{"compound": "FeTi3", "space_group": "P63/mmc", "method": "DFT (PBEsol)", "formation enthalpy [eV atom⁻¹]": 0.0}
{"compound": "pyrochlore bismuth pyrostannate", "space_group": "Fd-3m", "method": "MACE-MPA-0 (machine-learned potential)", "formation enthalpy [eV atom⁻¹]": -1.7}
{"compound": "CdN2W", "space_group": "P63/mmc", "method": "HSE06 hybrid DFT", "formation enthalpy [eV atom⁻¹]": 0.0}
{"compound": "Cl2MnN3SSe", "space_group": "P-1", "method": "rev-vdW-DF2", "formation enthalpy [eV atom⁻¹]": -0.1}
{"compound": "Hg3SSe2TeZn", "space_group": "Amm2", "method": "PET-OMAD-S (machine-learned potential)", "formation enthalpy [eV atom⁻¹]": -0.2}
{"compound": "Ca2HfZrSb4", "space_group": "P2/m", "method": "DFT (PBEsol)", "formation enthalpy [eV atom⁻¹]": -0.8}
{"compound": "As5In6Sb", "space_group": "P3m1", "method": "DFT-LDA", "formation enthalpy [eV atom⁻¹]": -0.2}
{"compound": "FeMn3Sc2", "space_group": "P63/mmc", "method": "r2SCAN meta-GGA", "remark": "doubtful", "formation enthalpy [eV atom⁻¹]": 0.1}
{"compound": "AlGa7Se7Te", "space_group": "P3m1", "method": "DFT-LDA", "remark": "doubtful: it includes the strain energy of another functional's geometry", "formation enthalpy [eV atom⁻¹]": -0.5}
{"compound": "C2Hf3ScSe2", "space_group": "P3m1", "method": "mBEEF", "formation enthalpy [eV atom⁻¹]": -1.2}
{"compound": "Sb2Se6Sn3", "space_group": "P-31m", "method": "DFT-LDA", "remark": "doubtful: it includes the strain energy of another functional's geometry", "formation enthalpy [eV atom⁻¹]": -0.3}
{"compound": "ReFeCoGe", "space_group": "F-43m", "method": "WC", "formation enthalpy [eV atom⁻¹]": 0.2}
{"compound": "AlAu3", "space_group": "Immm", "method": "r2SCAN+rVV10", "formation enthalpy [eV atom⁻¹]": -0.2}
{"compound": "Hf2SSe7Ta2", "space_group": "P3m1", "method": "PET-OMAD-S (machine-learned potential)", "remark": "doubtful: it includes the strain energy of another functional's geometry", "formation enthalpy [eV atom⁻¹]": -1.1}
{"compound": "Hg3SnTe5Zn", "space_group": "R3m", "method": "r2SCAN meta-GGA", "remark": "doubtful: it includes the strain energy of another functional's geometry", "formation enthalpy [eV atom⁻¹]": -0.1}
{"compound": "Cd3Zn2Te5", "space_group": "I-4m2", "method": "PET-OMAD-S (machine-learned potential)", "formation enthalpy [eV atom⁻¹]": -0.4}
{"compound": "C2H6Zn", "space_group": "P21/c", "method": "rVV10", "formation enthalpy [eV atom⁻¹]": -0.1}
{"compound": "BiCd2GeP3Si", "space_group": "P1", "method": "DFT (PBEsol)", "formation enthalpy [eV atom⁻¹]": 0.0}
{"compound": "AlB4N5", "space_group": "I-4", "method": "WC", "remark": "doubtful: it includes the strain energy of another functional's geometry", "formation enthalpy [eV atom⁻¹]": -1.2}
{"compound": "BaLiLuS2Te", "space_group": "Cmcm", "method": "r2SCAN meta-GGA", "formation enthalpy [eV atom⁻¹]": -2.0}
{"compound": "Cu4SSeSi2Te4", "space_group": "Cm", "method": "PET-OMAD-S (machine-learned potential)", "formation enthalpy [eV atom⁻¹]": -0.1}
{"compound": "AuCs4H3", "space_group": "Fmmm", "system": "ordered variant in Fmmm", "method": "PET-OMat-S (machine-learned potential)", "formation enthalpy [eV atom⁻¹]": -0.2}
{"compound": "ordered In0.5Ga0.5Sb", "space_group": "P-4m2", "method": "DFT (PBEsol)", "formation enthalpy [eV atom⁻¹]": 0.0}
{"compound": "ordered Sn0.5Ge0.25Si0.25", "space_group": "R-3m", "method": "DFT (PBEsol)", "formation enthalpy [eV atom⁻¹]": 0.1}